Simulation summary

TiC in No. 225, Ir in solid solution, chemical potentials bounded by the elemental phases or spontaneous vacancy formation, competing compounds not considered
functional: DFT (r2SCAN)
remark: this method missed its lab check
equilibrium activation energy of diffusion by Ti vacancies, from its most stable site (Ti-rich): 10.93 eV
equilibrium activation energy of diffusion by C vacancies, from its most stable site (Ti-rich): 4.58 eV
equilibrium activation energy of diffusion by Ti vacancies, from its most stable site (C-rich): 10.13 eV
equilibrium activation energy of diffusion by C vacancies, from its most stable site (C-rich): 6.98 eV

Ti$_5$Si$_3$ in No. 193, Ge in solid solution, chemical potentials bounded by the elemental phases or spontaneous vacancy formation, competing compounds not considered
functional: PBEsol on r2SCAN geometries
remark: the same calculation in r2SCAN missed its lab check; this route is in doubt
equilibrium activation energy of diffusion by Ti vacancies, from its most stable site (Ti-rich): 9.13 eV
equilibrium activation energy of diffusion by Ti vacancies, from its most stable site (Si-rich): 4.74 eV

TiSi2 in Cmcm, dissolved Mo, rich limits set by the pure elements or spontaneous vacancies, ignoring other compounds
functional: PBEsol on r2SCAN geometries
remark: the same calculation in r2SCAN missed its lab check
equilibrium activation energy of diffusion by Ti vacancies, from its most stable site (Ti-rich): 8.72 eV
equilibrium activation energy of diffusion by Ti vacancies, from its most stable site (Si-rich): 5.96 eV